{"compound": "RhMn₃Li₂O₈", "space_group": "#12", "method": "r2SCAN+U", "μ_0M [T]": 0.82}
{"compound": "Al₂Cu₄MnTi", "space_group": "#123", "method": "r2SCAN meta-GGA", "unscreened intraband plasma energy [eV]": 4.38, "minimum unscreened plasma energy over polarizations [eV]": 4.26, "lowest bulk plasmon energy [eV]": 15.20, "solar absorptance at zero transmittance [%]": 46, "daylight transmission at 10 nm thickness [%]": 29, "energy width ΔE of the hyperbolic window [eV]": 0.00}
{"compound": "Ba6RhN2I3", "space_group": "C2/m", "method": "r2SCAN+rVV10", "average partial charge on barium by Bader partitioning [e]": 1.27, "average partial charge on rhodium by Bader partitioning [e]": -1.53, "average partial charge on nitrogen by Bader partitioning [e]": -1.84, "average partial charge on iodine by Bader partitioning [e]": -0.80}
{"compound": "C20H14O2", "space_group": "P-1", "method": "r2SCAN+rVV10", "hole eff. mass (8° from [110]) [m₀]": 4.8, "m* of holes at 9° from the normal to (001) [m₀]": 9.2, "hole eff. mass (11° from [11̄0]) [m₀]": 27}
{"compound": "Ag₅Br₇", "space_group": "#2", "method": "r2SCAN+rVV10", "n(Ag 4d) per atom summed over filled states": 9.8, "Ag 4d-band center vs. E_F (occupied states) [eV]": -2.99, "n(Br 4p) per atom summed over filled states": 5.5, "Br 4p-band center vs. E_F (occupied states) [eV]": -2.64}
{"compound": "SrLaRh2N2", "space_group": "P-4m2", "method": "r2SCAN meta-GGA", "stiffness matrix element C11 [GPa]": 312, "stiffness matrix element C12 [GPa]": 71.8, "stiffness matrix element C13 [GPa]": 58.1, "stiffness matrix element C33 [GPa]": 144, "stiffness matrix element C44 [GPa]": 33.2, "stiffness matrix element C66 [GPa]": 24.8}
{"compound": "GaInCaBa", "space_group": "#216", "method": "r2SCAN meta-GGA", "lightness (L*)": 82, "colour parameter a*": 2, "CIE 1976 b* coordinate": -3, "CIELAB chroma C*": 4}
{"compound": "PdTl₂Br₂Cl₂", "space_group": "#65", "method": "r2SCAN+rVV10", "n(Tl 6s) per atom summed over filled states": 2.0, "occupied Tl 6s band center relative to the valence band maximum [eV]": -3.76, "n(Tl 6p) per atom summed over filled states": 0.8, "n(Pd 4d) per atom summed over filled states": 8.8, "occupied Pd 4d band center relative to the valence band maximum [eV]": -2.16, "n(Br 4p) per atom summed over filled states": 5.3}
{"compound": "IrMgP", "space_group": "#62", "method": "r2SCAN meta-GGA", "real part of the dielectric function at 633 nm": 2.3, "imaginary permittivity ε″ at 633 nm": 15}
{"compound": "NiSc₂Ge₂", "space_group": "#127", "method": "r2SCAN meta-GGA", "atomic volume [A^3/atom]": 16.8}
{"compound": "NbAg₂F₈", "space_group": "#12", "method": "r2SCAN meta-GGA", "average spin moment m_s per Ag site including the moments it induces [μB]": 0.50}
{"compound": "RbDy2Cl7", "space_group": "Pnma", "method": "r2SCAN+rVV10 shifted to the HSE06 gap", "n(0)": 1.77, "electronic dielectric constant": 3.12, "index of refraction at 589 nm": 1.79, "birefringence Δn at long wavelengths": 0.034, "birefringence at 589 nm": 0.037, "V_d": 42}